{"formula": "B2 MgAu", "sg": "Pm-3m", "case": "r2SCAN structure", "xc": "GGA-PBEsol", "product of bulk resistivity and electron mean free path, ρ₀λ, for constant mean free path [×10⁻¹⁶ Ω m²]": 8.76}
{"formula": "YAgSb2", "sg": "P4/nmm", "case": "r2SCAN structure", "xc": "HSE", "resistivity–mean free path product for transport along a, constant-λ approximation [×10⁻¹⁶ Ω m²]": 18.3, "ρλ along the c axis at constant λ [×10⁻¹⁶ Ω m²]": 90.3, "resistivity-mean free path product ρλ in the constant-λ approximation (from the orientationally averaged conductivity) [×10⁻¹⁶ Ω m²]": 24.9}
{"formula": "C49 hafnium disilicide", "case": "r2SCAN structure, axes c < a < b", "xc": "LAK", "resistivity–mean free path product for transport along a, constant-λ approximation [×10⁻¹⁶ Ω m²]": 19.6, "ρ₀λ product along b (constant mean free path approximation) [×10⁻¹⁶ Ω m²]": 40.2, "ρλ along the c axis at constant λ [×10⁻¹⁶ Ω m²]": 15.9, "resistivity-mean free path product ρλ in the constant-λ approximation (from the orientationally averaged conductivity) [×10⁻¹⁶ Ω m²]": 21.6}
{"formula": "Rb2Au3", "sg": "Immm", "case": "r2SCAN structure, axes a < b < c", "xc": "HSE", "resistivity–mean free path product for transport along a, constant-λ approximation [×10⁻¹⁶ Ω m²]": 23.7, "ρ₀λ product along b (constant mean free path approximation) [×10⁻¹⁶ Ω m²]": 23.1, "ρλ along the c axis at constant λ [×10⁻¹⁶ Ω m²]": 74.1, "resistivity-mean free path product ρλ in the constant-λ approximation (from the orientationally averaged conductivity) [×10⁻¹⁶ Ω m²]": 30.3}
{"formula": "RbCu4S3", "sg": "P4/mmm", "case": "r2SCAN structure", "xc": "r²SCAN", "resistivity–mean free path product for transport along a, constant-λ approximation [×10⁻¹⁶ Ω m²]": 21.8, "ρλ along the c axis at constant λ [×10⁻¹⁶ Ω m²]": 115, "resistivity-mean free path product ρλ in the constant-λ approximation (from the orientationally averaged conductivity) [×10⁻¹⁶ Ω m²]": 29.9}
{"formula": "La4C2Cl5", "sg": "Immm", "case": "r2SCAN structure, axes a < b < c", "xc": "r²SCAN", "remark": "without dispersion, so weakly bound layers or chains may lie too far apart", "resistivity–mean free path product for transport along a, constant-λ approximation [×10⁻¹⁶ Ω m²]": 24.7, "ρ₀λ product along b (constant mean free path approximation) [×10⁻¹⁶ Ω m²]": 221, "ρλ along the c axis at constant λ [×10⁻¹⁶ Ω m²]": 3470, "resistivity-mean free path product ρλ in the constant-λ approximation (from the orientationally averaged conductivity) [×10⁻¹⁶ Ω m²]": 66.3}
{"formula": "Au2Pb", "sg": "Fd-3m", "case": "r2SCAN structure", "xc": "r2SCAN + spin-orbit coupling", "product of bulk resistivity and electron mean free path, ρ₀λ, for constant mean free path [×10⁻¹⁶ Ω m²]": 47.6}
{"formula": "hexagonal tantalum disilicide", "case": "r2SCAN structure", "xc": "HSE", "resistivity–mean free path product for transport along a, constant-λ approximation [×10⁻¹⁶ Ω m²]": 19.2, "ρλ along the c axis at constant λ [×10⁻¹⁶ Ω m²]": 20.7, "resistivity-mean free path product ρλ in the constant-λ approximation (from the orientationally averaged conductivity) [×10⁻¹⁶ Ω m²]": 19.7}
{"formula": "Y3AlC", "sg": "Pm-3m", "case": "r2SCAN structure", "xc": "r²SCAN", "remark": "its Fermi surface is small, so slight doping could change this greatly", "product of bulk resistivity and electron mean free path, ρ₀λ, for constant mean free path [×10⁻¹⁶ Ω m²]": 219}
{"formula": "PdSbTe", "sg": "P213", "case": "r2SCAN structure", "xc": "GGA-PBEsol", "product of bulk resistivity and electron mean free path, ρ₀λ, for constant mean free path [×10⁻¹⁶ Ω m²]": 19.8}
{"formula": "YAuAl", "sg": "Pnma", "case": "r2SCAN structure, axes b < a < c", "xc": "GGA-PBEsol", "resistivity–mean free path product for transport along a, constant-λ approximation [×10⁻¹⁶ Ω m²]": 26.1, "ρ₀λ product along b (constant mean free path approximation) [×10⁻¹⁶ Ω m²]": 11.4, "ρλ along the c axis at constant λ [×10⁻¹⁶ Ω m²]": 25.8, "resistivity-mean free path product ρλ in the constant-λ approximation (from the orientationally averaged conductivity) [×10⁻¹⁶ Ω m²]": 18.2}
{"formula": "CaGe", "sg": "Cmcm", "case": "r2SCAN structure, axes c < a < b", "xc": "GGA-PBEsol", "resistivity–mean free path product for transport along a, constant-λ approximation [×10⁻¹⁶ Ω m²]": 28.3, "ρ₀λ product along b (constant mean free path approximation) [×10⁻¹⁶ Ω m²]": 44.6, "ρλ along the c axis at constant λ [×10⁻¹⁶ Ω m²]": 16.8, "resistivity-mean free path product ρλ in the constant-λ approximation (from the orientationally averaged conductivity) [×10⁻¹⁶ Ω m²]": 25.6}
{"formula": "YOsB2", "sg": "Pnma", "case": "r2SCAN structure, axes b < a < c", "xc": "r2SCAN + spin-orbit coupling", "resistivity–mean free path product for transport along a, constant-λ approximation [×10⁻¹⁶ Ω m²]": 47.2, "ρ₀λ product along b (constant mean free path approximation) [×10⁻¹⁶ Ω m²]": 47.7, "ρλ along the c axis at constant λ [×10⁻¹⁶ Ω m²]": 56.6, "resistivity-mean free path product ρλ in the constant-λ approximation (from the orientationally averaged conductivity) [×10⁻¹⁶ Ω m²]": 50.2}
{"formula": "SrAu2Ga2", "sg": "P4/nmm", "case": "r2SCAN structure", "xc": "LAK", "resistivity–mean free path product for transport along a, constant-λ approximation [×10⁻¹⁶ Ω m²]": 10.9, "ρλ along the c axis at constant λ [×10⁻¹⁶ Ω m²]": 32.5, "resistivity-mean free path product ρλ in the constant-λ approximation (from the orientationally averaged conductivity) [×10⁻¹⁶ Ω m²]": 14.0}
{"formula": "Pd2In3", "sg": "P-3m1", "xc": "TASK", "remark": "not checked against measurements", "resistivity–mean free path product for transport along a, constant-λ approximation [×10⁻¹⁶ Ω m²]": 13.3, "ρλ along the c axis at constant λ [×10⁻¹⁶ Ω m²]": 19.4, "product of bulk resistivity and electron mean free path, averaged over current directions, with constant mean free path [×10⁻¹⁶ Ω m²]": 14.8}
{"formula": "MnP-type palladium monosilicide", "sg": "Pnma", "case": "r2SCAN structure, axes b < a < c", "xc": "GGA-PBEsol", "resistivity–mean free path product for transport along a, constant-λ approximation [×10⁻¹⁶ Ω m²]": 11.2, "ρ₀λ product along b (constant mean free path approximation) [×10⁻¹⁶ Ω m²]": 15.1, "ρλ along the c axis at constant λ [×10⁻¹⁶ Ω m²]": 16.4, "resistivity-mean free path product ρλ in the constant-λ approximation (from the orientationally averaged conductivity) [×10⁻¹⁶ Ω m²]": 13.9}
{"formula": "orthorhombic platinum silicide", "sg": "Pnma", "xc": "r2SCAN + spin-orbit coupling", "remark": "not checked against measurements; the phonons aren't converged; the lattice has imaginary phonons at 295 K in one or more functionals", "resistivity–mean free path product for transport along a, constant-λ approximation [×10⁻¹⁶ Ω m²]": 15.1, "ρ₀λ product along b (constant mean free path approximation) [×10⁻¹⁶ Ω m²]": 18.5, "ρλ along the c axis at constant λ [×10⁻¹⁶ Ω m²]": 18.9, "product of bulk resistivity and electron mean free path, averaged over current directions, with constant mean free path [×10⁻¹⁶ Ω m²]": 17.3}
{"formula": "full-Heusler LiIrGa2", "case": "r2SCAN structure", "xc": "LAK", "product of bulk resistivity and electron mean free path, ρ₀λ, for constant mean free path [×10⁻¹⁶ Ω m²]": 8.43}
{"formula": "CaAuAl", "sg": "Pnma", "case": "r2SCAN structure, axes b < a < c", "xc": "GGA-PBEsol", "resistivity–mean free path product for transport along a, constant-λ approximation [×10⁻¹⁶ Ω m²]": 25.2, "ρ₀λ product along b (constant mean free path approximation) [×10⁻¹⁶ Ω m²]": 16.3, "ρλ along the c axis at constant λ [×10⁻¹⁶ Ω m²]": 19.8, "resistivity-mean free path product ρλ in the constant-λ approximation (from the orientationally averaged conductivity) [×10⁻¹⁶ Ω m²]": 19.8}
{"formula": "BaPdAs", "sg": "P-6m2", "case": "r2SCAN structure", "xc": "LAK", "remark": "without dispersion, so weakly bound layers or chains may lie too far apart", "resistivity–mean free path product for transport along a, constant-λ approximation [×10⁻¹⁶ Ω m²]": 13.3, "ρλ along the c axis at constant λ [×10⁻¹⁶ Ω m²]": 155, "resistivity-mean free path product ρλ in the constant-λ approximation (from the orientationally averaged conductivity) [×10⁻¹⁶ Ω m²]": 19.2}
{"formula": "Pd7P3", "sg": "R-3", "case": "r2SCAN structure", "xc": "LAK", "resistivity–mean free path product for transport along a, constant-λ approximation [×10⁻¹⁶ Ω m²]": 23.8, "ρλ along the c axis at constant λ [×10⁻¹⁶ Ω m²]": 19.0, "resistivity-mean free path product ρλ in the constant-λ approximation (from the orientationally averaged conductivity) [×10⁻¹⁶ Ω m²]": 22.0}
{"formula": "CsCl-type CaHg", "sg": "Pm-3m", "case": "r2SCAN structure", "xc": "LAK", "product of bulk resistivity and electron mean free path, ρ₀λ, for constant mean free path [×10⁻¹⁶ Ω m²]": 10.5}
{"formula": "CrB-type niobium monoboride", "xc": "r²SCAN", "remark": "not checked against measurements", "resistivity–mean free path product for transport along a, constant-λ approximation [×10⁻¹⁶ Ω m²]": 19.0, "ρ₀λ product along b (constant mean free path approximation) [×10⁻¹⁶ Ω m²]": 12.9, "ρλ along the c axis at constant λ [×10⁻¹⁶ Ω m²]": 12.6, "product of bulk resistivity and electron mean free path, averaged over current directions, with constant mean free path [×10⁻¹⁶ Ω m²]": 14.3}
{"formula": "HfNi3", "sg": "R-3m", "case": "r2SCAN structure", "xc": "r²SCAN", "resistivity–mean free path product for transport along a, constant-λ approximation [×10⁻¹⁶ Ω m²]": 58.3, "ρλ along the c axis at constant λ [×10⁻¹⁶ Ω m²]": 25.2, "resistivity-mean free path product ρλ in the constant-λ approximation (from the orientationally averaged conductivity) [×10⁻¹⁶ Ω m²]": 40.5}
{"formula": "CaCu2Ge2", "sg": "I4/mmm", "xc": "r2SCAN + spin-orbit coupling", "remark": "not checked against measurements", "resistivity–mean free path product for transport along a, constant-λ approximation [×10⁻¹⁶ Ω m²]": 14.7, "ρλ along the c axis at constant λ [×10⁻¹⁶ Ω m²]": 9.67, "product of bulk resistivity and electron mean free path, averaged over current directions, with constant mean free path [×10⁻¹⁶ Ω m²]": 12.5}
{"formula": "BaPt5", "sg": "P6/mmm", "case": "r2SCAN structure", "xc": "GGA-PBEsol", "resistivity–mean free path product for transport along a, constant-λ approximation [×10⁻¹⁶ Ω m²]": 16.5, "ρλ along the c axis at constant λ [×10⁻¹⁶ Ω m²]": 10.6, "resistivity-mean free path product ρλ in the constant-λ approximation (from the orientationally averaged conductivity) [×10⁻¹⁶ Ω m²]": 13.9}
{"formula": "V2AlC MAX phase", "sg": "P63/mmc", "case": "r2SCAN structure", "xc": "HSE", "resistivity–mean free path product for transport along a, constant-λ approximation [×10⁻¹⁶ Ω m²]": 8.70, "ρλ along the c axis at constant λ [×10⁻¹⁶ Ω m²]": 32.1, "resistivity-mean free path product ρλ in the constant-λ approximation (from the orientationally averaged conductivity) [×10⁻¹⁶ Ω m²]": 11.5}
{"formula": "SrPtIn", "sg": "Pnma", "case": "r2SCAN structure, axes b < a < c", "xc": "r²SCAN", "resistivity–mean free path product for transport along a, constant-λ approximation [×10⁻¹⁶ Ω m²]": 22.6, "ρ₀λ product along b (constant mean free path approximation) [×10⁻¹⁶ Ω m²]": 12.6, "ρλ along the c axis at constant λ [×10⁻¹⁶ Ω m²]": 27.8, "resistivity-mean free path product ρλ in the constant-λ approximation (from the orientationally averaged conductivity) [×10⁻¹⁶ Ω m²]": 18.8}
{"formula": "AlB2-type NbB2", "sg": "P6/mmm", "case": "r2SCAN structure", "xc": "HSE", "resistivity–mean free path product for transport along a, constant-λ approximation [×10⁻¹⁶ Ω m²]": 6.08, "ρλ along the c axis at constant λ [×10⁻¹⁶ Ω m²]": 5.93, "resistivity-mean free path product ρλ in the constant-λ approximation (from the orientationally averaged conductivity) [×10⁻¹⁶ Ω m²]": 6.03}
{"formula": "Zr4Al3", "sg": "P6/mmm", "xc": "r²SCAN", "remark": "not checked against measurements", "resistivity–mean free path product for transport along a, constant-λ approximation [×10⁻¹⁶ Ω m²]": 21.8, "ρλ along the c axis at constant λ [×10⁻¹⁶ Ω m²]": 12.1, "product of bulk resistivity and electron mean free path, averaged over current directions, with constant mean free path [×10⁻¹⁶ Ω m²]": 17.2}
{"formula": "La5Ru2", "sg": "C2/c", "case": "r2SCAN structure, axes b < c < a", "xc": "HSE", "resistivity-mean free path product ρλ in the constant-λ approximation (from the orientationally averaged conductivity) [×10⁻¹⁶ Ω m²]": 30.4}
{"formula": "ε1-copper germanide", "case": "r2SCAN structure, axes a < c < b", "xc": "HSE", "resistivity–mean free path product for transport along a, constant-λ approximation [×10⁻¹⁶ Ω m²]": 8.71, "ρ₀λ product along b (constant mean free path approximation) [×10⁻¹⁶ Ω m²]": 9.29, "ρλ along the c axis at constant λ [×10⁻¹⁶ Ω m²]": 10.8, "resistivity-mean free path product ρλ in the constant-λ approximation (from the orientationally averaged conductivity) [×10⁻¹⁶ Ω m²]": 9.52}